* dissociation of SiH2N(C(CH3)(NCH3))(CH3)* into Me-amd* and SiH2* on Ni(111), Me-amd: N,N'-dimethylacetamidinate: harmonic transition-state theory on optB88-vdW//rev-vdW-DF2 (remark: the same calculation in rev-vdW-DF2 missed its lab check on barriers) log10 of the forward rate constant in s⁻¹ (200 °C) 10.0, log10 of the forward rate constant in s⁻¹ (300 °C) 10.6, log10 of the forward rate constant in s⁻¹ (400 °C) 11.0, log10 of the backward rate constant in s⁻¹ (300 °C, per site at unit coverages) 9.9
* reaction Ru(EtCp)(dmpd)* → Ru(CH3C(CH)CHC(CH2)CH3)(EtCp)* + H* on Ru(0001) precovered with 1.3 (EtCp) per nm², 1.59 nm² cell, dmpd: 2,4-dimethylpentadienyl: optB88-vdW//rev-vdW-DF2 (remark: the same calculation in rev-vdW-DF2 missed its lab check on clean surfaces' barriers; the barrier may be too high, as the path starts above the reactants' lowest state; any barrier to entering the layer is left out) energy of the transition state relative to the gas-phase reactant -0.40 eV
* EtOH adsorbed on fluorinated wurtzite ZnO(10-10), with 11.9 F per nm², coverage 0.75 per nm², intact: HSE06-D3//r2SCAN+rVV10 (remark: not checked against measurements; the surface is metastable, as it has a lower form) adsorption energy (negative if bound) -0.98 eV
* amorphous SiO2 with 4.1 OH per 100 Å² of surface, reaction O-H* + MoO2Cl2 → O-MoO2Cl* + HCl at a full inhibitor layer of butylphosphonic acid (bound by BuPO3H2 + OH* → PC4H10O3* + H2O; 3.4 per nm²), less one molecule per cell,, 1.45 nm² surface unit cell: r2SCAN+rVV10 (remark: an unconfirmed saddle; one patch of a glass that a learned potential made; the slab has a lower form) Bader charge of the reacting O atom at the transition state -1.45 e, Bader charge of the reacting H atom at the transition state 0.49 e, Bader charge of the reacting Mo atom at the transition state 2.63 e, Bader charge of the reacting Cl atom at the transition state -0.53 e
* gaseous PH2(OMe), name: methoxyphosphine: ωB97X-D3(BJ) zero-point energy 1.652 eV, lowest harmonic wavenumber 175 cm-1, highest harmonic wavenumber 3149 cm-1
* germanium (100) surface, 2×1 dimer reconstruction, with one hydrogen atom on each dimer atom, (dimethylamino)trimethylsilane adsorbed, 1.28 nm² surface unit cell: transition-state theory on r2SCAN+rVV10 (remark: not checked against measurements) log10 of the rate constant of molecular desorption in s⁻¹ (150 °C) 12.5
* gas-phase dissociation SiMe3(NH2) → SiMe2(NH2) + CH3: ωB97M-V//ωB97X-D3(BJ) (remark: not checked against measurements) bond dissociation energy at 0 K 3.97 eV
* oxygen vacancy with incorporated hydrogen near the interface of amorphous SiO2 on amorphous InGaZnO4, model 2, 5.7 angstroms inside the SiO2 (amorphous) from interface 1: HISS (remark: one site in one model; one charge is only metastable; the same calculation in HSE06 missed its lab check) transition level above valence band of amorphous InGaZnO4 (+1/0) 3.75 eV